MACE-MPA-0 (machine-learned potential) predicts that Pb2MnZnO2SeS (P3m1) (remark: without LO-TO splitting) has a maximum zone-center phonon frequency (no LO-TO splitting) of 474 cm⁻¹. PET-OMat-S (machine-learned potential) gives CaMgRh2Si2 (P-3m1) (remark: without LO-TO splitting) a maximum zone-center phonon frequency (no LO-TO splitting) of 356 cm⁻¹. PET-MAD-S 1.6 (machine-learned potential) predicts that Nb3AlN (Cmcm) (remark: without LO-TO splitting) has a maximum zone-center phonon frequency (no LO-TO splitting) of 564 cm⁻¹. PET-OMat-S (machine-learned potential) gives RbNaPb2P2 (P3m1) (remark: without LO-TO splitting) a maximum zone-center phonon frequency (no LO-TO splitting) of 268 cm⁻¹. PET-OMat-S (machine-learned potential) gives USi2 (uranium disilicide) (Cmmm) (remark: without LO-TO splitting) a maximum zone-center phonon frequency (no LO-TO splitting) of 343 cm⁻¹. SevenNet-0 (machine-learned potential) gives In5BN5As (Cm) (remark: without LO-TO splitting) a maximum zone-center phonon frequency (no LO-TO splitting) of 1670 cm⁻¹. PET-OMat-S (machine-learned potential) predicts that Ti2Rh2CoCuAl2 (P-4m2) (remark: without LO-TO splitting) has a maximum zone-center phonon frequency (no LO-TO splitting) of 347 cm⁻¹. MACE-MPA-0 (machine-learned potential) predicts that B5NPAs3 (Imm2) (remark: without LO-TO splitting) has a maximum zone-center phonon frequency (no LO-TO splitting) of 767 cm⁻¹. GAM gives B6PAs3Sb2 (P3m1) (remark: without LO-TO splitting) a maximum zone-center phonon frequency (no LO-TO splitting) of 776 cm⁻¹. HSE06 predicts that YInPb2O7 (Imma) (remark: without LO-TO splitting) has a maximum zone-center phonon frequency (no LO-TO splitting) of 698 cm⁻¹. PET-OMat-S (machine-learned potential) predicts that Zr5Rh4Co (P4/mmm) (remark: without LO-TO splitting) has a maximum zone-center phonon frequency (no LO-TO splitting) of 201 cm⁻¹. MACE-MPA-0 (machine-learned potential) gives Y2HfTaZn12 (P-6m2) (remark: without LO-TO splitting) a maximum zone-center phonon frequency (no LO-TO splitting) of 186 cm⁻¹. SevenNet-0 (machine-learned potential) predicts that TaCo2Al3 (P4/mmm) (remark: without LO-TO splitting) has a maximum zone-center phonon frequency (no LO-TO splitting) of 371 cm⁻¹. PET-OMat-S (machine-learned potential) predicts that RhPtAgAl (F-43m) (remark: without LO-TO splitting) has a maximum zone-center phonon frequency (no LO-TO splitting) of 200 cm⁻¹. r2SCAN gives KScSSe (R3m) (remark: without LO-TO splitting) a maximum zone-center phonon frequency (no LO-TO splitting) of 314 cm⁻¹. PET-OMat-S (machine-learned potential) gives Ti4PdCu (I422) (remark: without LO-TO splitting) a maximum zone-center phonon frequency (no LO-TO splitting) of 311 cm⁻¹. LDA predicts that NpAu2Ge2 (I4/mmm) (remark: not the ground state; without LO-TO splitting) has a maximum zone-center phonon frequency (no LO-TO splitting) of 292 cm⁻¹. PET-MAD-S 1.6 (machine-learned potential) gives B5N3PAs (Imm2) (remark: without LO-TO splitting) a maximum zone-center phonon frequency (no LO-TO splitting) of 1047 cm⁻¹. HSE06 predicts that Cs2CaZn2S4 (C2/m) (remark: without LO-TO splitting) has a maximum zone-center phonon frequency (no LO-TO splitting) of 317 cm⁻¹. PET-OMat-S (machine-learned potential) predicts that CrCo3S4 (P-43m) (remark: without LO-TO splitting) has a maximum zone-center phonon frequency (no LO-TO splitting) of 461 cm⁻¹. MACE-MPA-0 (machine-learned potential) gives Hf4AuCdC2 (P-6m2) (remark: without LO-TO splitting) a maximum zone-center phonon frequency (no LO-TO splitting) of 419 cm⁻¹. MACE-MPA-0 (machine-learned potential) gives Sr2HfTiO6 (P4mm) (remark: without LO-TO splitting) a maximum zone-center phonon frequency (no LO-TO splitting) of 783 cm⁻¹. MACE-MPA-0 (machine-learned potential) gives MgTaPt2 (Fm-3m) (remark: without LO-TO splitting) a maximum zone-center phonon frequency (no LO-TO splitting) of 260 cm⁻¹. PBEsol predicts that Li7Ni2 (P-31m) (remark: without LO-TO splitting) has a maximum zone-center phonon frequency (no LO-TO splitting) of 476 cm⁻¹. PET-MAD-S 1.6 (machine-learned potential) predicts that AsSeF (P6_3mc) (remark: without LO-TO splitting) has a maximum zone-center phonon frequency (no LO-TO splitting) of 315 cm⁻¹. PBEsol gives UCoGa5 (P4/mmm) (uniaxial [001] strain of +3%) (remark: without LO-TO splitting) a maximum zone-center phonon frequency (no LO-TO splitting) of 260 cm⁻¹. MACE-MPA-0 (machine-learned potential) predicts that Cr4Fe2PtNi3 (P4mm) (remark: without LO-TO splitting) has a maximum zone-center phonon frequency (no LO-TO splitting) of 242 cm⁻¹. PBEsol gives Sc4RhAg3 (P4/mmm) (remark: without LO-TO splitting) a maximum zone-center phonon frequency (no LO-TO splitting) of 251 cm⁻¹. BEEF-vdW predicts that Ta2CSeTe (P3m1) (remark: without LO-TO splitting) has a maximum zone-center phonon frequency (no LO-TO splitting) of 566 cm⁻¹. PET-OMat-S (machine-learned potential) predicts that CrIr5 (P-62m) (remark: without LO-TO splitting) has a maximum zone-center phonon frequency (no LO-TO splitting) of 231 cm⁻¹. PBEsol predicts that NaTlZn2P2 (P-3m1) (remark: without LO-TO splitting) has a maximum zone-center phonon frequency (no LO-TO splitting) of 350 cm⁻¹. PBEsol predicts that Mg2AgAlSe4 (I-42m) (remark: without LO-TO splitting) has a maximum zone-center phonon frequency (no LO-TO splitting) of 350 cm⁻¹.